LAK on r2SCAN geometries predicts that an O atom (bonded to 1 In, 1 Ga and 1 Zn; 2.94 Å from the defect) at an O vacancy (charge +2; the missing O was bonded to 2 In, 1 Ga and 1 Zn; nearest metals In at 2.3 Å, In at 2.3 Å, Zn at 2.5 Å, Ga at 2.9 Å and Ga at 3.2 Å) in amorphous InGaZnO4 (remark: such values missed their lab check; a learned potential made the glass) has a nuclear quadrupole coupling constant C_Q of ¹⁷O of 3.89 MHz.